Simulation summary

1. the gas-phase reaction YF2 → YF + F: PBE0-D3(BJ) interatomic distance from yttrium to the fluorine atom of the leaving ligand in the reactant 1.958 Å, overall Wiberg-Mayer bond order between the leaving ligand and the rest of the complex 0.84, relaxed force constant of the dissociating bond 328 N/m, atoms-in-molecules (AIM) charge on the leaving ligand in the reactant -0.78 e, electronic dissociation energy with fragments kept at their geometries in the reactant 622 kJ/mol